DFT results

Compound  Space group  Functional  Average nearest-neighbor distance around Hf (CN = 6) [Å]
HfTiSeTe3  Pm  r2SCAN+D3(BJ)  2.818
TiHfCN  C2/m  DFT-r2SCAN  2.254